- Rb2LiAuH6 in I4/mmm, -0.5% uniaxial strain along [100]: HSE06 volume 16.5 A^3/atom
- Ta3HfSi2Ge2 in Pm, monoclinic: LDA (remark: doubtful: it includes the strain energy of another functional's geometry) formation enthalpy -0.41 eV per atom
- La5Ag4Cd in P4/mmm, -1% biaxial strain in the (001) plane: r2SCAN strain perpendicular to the (001) plane 1.256 %
- Ti2Se3Te in P-6m2, +1.2% uniaxial strain along [0001]: r²SCAN+D3(BJ) volume 23.5 A^3/atom
- MgTaRu2 in P4/mmm: PBEsol+DMFT maximum PM-phase persistent d-shell moment 0.079 Bohr magnetons, largest instantaneous d-shell moment m_inst 1.418 Bohr magnetons, quasiparticle mass renormalisation 1.096
- BaB2O3F2 in P31m, trigonal, using the PbB2O3F2 cell parameters: M05 calculated electronic band gap 10.93 eV
- HfAgCuRb2Te4 in C222, orthorhombic, at 2 GPa: r2SCAN volume 31.3 A^3/atom
- Lu3InC (lutetium indium carbide) in Pm-3m, cubic, +1.6% (110) biaxial strain: PBEsol DOS near E_F (about ±0.2 eV) 0.141 states/eV per atom, E_strain 6.811 meV per atom, mean in-plane stress (negative in compression) 3.312 GPa